Computed values

Formula, Symmetry, Case, Theory, Remark, Result
cubic Cu (copper), "Fm3̄m, #225", interstitial H (Hᵢ) diffusion, r2SCAN, this method missed its lab check on activation energies, migration energy for three-dimensional diffusion excluding zero-point energy 0.37 eV; zero-point-corrected energy barrier to three-dimensional migration 0.41 eV
cubic Rh (metallic rhodium), "Fm3̄m, #225", "interstitial I (Iᵢ) diffusion, via a kick-out step in which I replaces a lattice Rh atom", RPBE on rescaled r2SCAN geometries, "not checked against measurements; the small cell strains the interstitial, raising its energy; the small cell strains the saddle, raising its energy; the barrier differs much at the rougher settings that chose the path", migration energy for three-dimensional diffusion excluding zero-point energy 0.79 eV; 3D diffusion barrier with r2SCAN zero-point correction 0.76 eV
Ti2AlC, P63/mmc, B migration by the interstitial mechanism, r2SCAN+rVV10 on rescaled r2SCAN geometries, not checked against measurements, migration energy for three-dimensional diffusion excluding zero-point energy 3.12 eV; 3D diffusion barrier with r2SCAN zero-point correction 3.14 eV
cubic TaC (tantalum(IV) carbide), "Fm3̄m, #225", interstitial B (Bᵢ) diffusion, RPBE on rescaled r2SCAN geometries, not checked against measurements, migration energy for three-dimensional diffusion excluding zero-point energy 1.31 eV; 3D diffusion barrier with r2SCAN zero-point correction 1.30 eV
hexagonal Pd₂Si (dipalladium silicide), "P6̄2m, #189", interstitial H (Hᵢ) diffusion, PBEsol on rescaled r2SCAN geometries, not checked against measurements, migration energy for three-dimensional diffusion excluding zero-point energy 0.52 eV; 3D diffusion barrier with r2SCAN zero-point correction 0.52 eV
cubic RuAl (ruthenium monoaluminide), "Pm3̄m, #221", interstitial P (Pᵢ) diffusion, r2SCAN, not checked against measurements, migration energy for three-dimensional diffusion excluding zero-point energy 0.36 eV; zero-point-corrected energy barrier to three-dimensional migration 0.32 eV
tetragonal TiAl (titanium monoaluminide), "P4/mmm, #123", interstitial O (Oᵢ) diffusion, r2SCAN+rVV10 on rescaled r2SCAN geometries, "not checked against measurements; run without spin, though r2SCAN would give the crystal moments; a lower path may have been missed; reaching this path from the most stable site may cost more", migration energy for three-dimensional diffusion excluding zero-point energy 1.37 eV; 3D diffusion barrier with r2SCAN zero-point correction 1.36 eV
hexagonal TaN (tantalum(III) nitride), "P6̄m2, #187", interstitial O (Oᵢ) diffusion, r2SCAN+rVV10 on rescaled r2SCAN geometries, not checked against measurements; a lower path may have been missed, migration energy for three-dimensional diffusion excluding zero-point energy 5.03 eV; 3D diffusion barrier with r2SCAN zero-point correction 4.97 eV